First-principles data

a shorted capacitor of monoclinic (P21/c) Hf0.5Zr0.5O2 (001) between W(110) electrodes, 8 cation planes thick, ordered alloy, clamped to the polar phase's lattice, twofold axis a along the polar phase's long axis, bcc W strained to fit the film, abrupt single-domain model, at the narrower of its two interfaces by r²SCAN+rVV10 (remark: not checked against measurements; the film reconstructed here) -> O(film)–W(electrode) contacts per unit interface area 12.6 per nm², minimum distance between O in the film and W in the electrode 2.03 Å, mean contact distance between the film's oxygen and the electrode's tungsten atoms 2.20 Å, Hf(film)–W(electrode) contacts per unit interface area 13.9 per nm², minimum distance between Hf in the film and W in the electrode 2.81 Å, mean contact distance between the film's hafnium and the electrode's tungsten atoms 3.34 Å